Within transition-state theory on rev-vdW-DF2//r2SCAN+rVV10, the reaction O-H* + MoCl5 → O-MoCl4* + HCl at a full inhibitor layer of acetic acid (bound by AcOH + OH* → C2H3O2* + H2O; 3.4 per nm²), less one molecule per cell, on amorphous SiO2 with 4.1 OH per nm² (1.45 nm² cell, gas at 10 Pa) (remark: not checked against measurements; one patch of a glass that a learned potential made; the slab has a lower form; with estimated vibrations) is found to have an Arrhenius activation energy E_a with the adsorbed state as initial state, T = 400 °C of 1.22 eV, a log10 of the first-order rate constant for reaction of the adsorbed species, in s⁻¹, at 400 °C of 4.1, a log10 of the back-reaction rate constant in s⁻¹ at 400 °C of 6.9 and a log10 of the reactive sticking coefficient at 400 °C of -6.7.